Simulation summary

Q: What does HSE06 give for SnMgCa (P4/nmm, tetragonal)?
A: The theoretical minimum direct energy gap is 0.285 eV.

Q: What does HSE06 give for In2SrI4 (C2/m, monoclinic) (biaxial ε_∥ = -0.8%, (010) plane)?
A: The theoretical minimum direct energy gap is 2.983 eV.